First-principles data

Compound	Space group	Case	Method	Remark	Surface energy per unit area [J/m^2]
CePd2Ga3(21-30) surface	P6/mmm, #191	-	r²SCAN	-	1.23
B16BiAs8P7	I-4	(100) surface	r²SCAN	-	1.96
intermetallic HfTi<sub>2</sub>Al<sub>5</sub>(1 0 1)	No. 139	-	r²SCAN	-	1.91
Lu2CdO4	Fd-3m	(100) surface	r²SCAN	may be polar	1.53
Zr2CuGa3	Cm	(001) surface	r²SCAN+rVV10	-	1.88
PrAsTe(1 0 2)	No. 62	-	r²SCAN	-	0.72
Ba4CaSn11O16	Pm	(10-1) surface	r²SCAN	-	0.42
PbMg4Ti5O16	Cm	(001) surface	r²SCAN	may be polar	1.04
BiTh2N2	I4/mmm	(001) surface	r²SCAN	-	0.96
intermetallic V<sub>3</sub>W<sub>4</sub>Mo<sub>4</sub>(2 0 -1)	No. 12	-	r²SCAN	-	3.50
intermetallic Ta<sub>4</sub>V<sub>9</sub>(10-11)	No. 166	-	r²SCAN	-	2.67
Ba3Nb2O8	R-3	(01-12) surface	r²SCAN	-	0.64
Zr<sub>6</sub>CO<sub>2</sub>(10-11)	No. 162	-	r²SCAN	-	1.87
Sm2Cd3Sn3	Pmmm	(011) surface	r²SCAN+rVV10	-	1.02
PrAu2In(1 1 1) surface	Fm-3m, #225	-	r²SCAN	perhaps lowered by a distortion	0.98
Hf5Te	C2/m	(101) surface	r²SCAN	-	1.38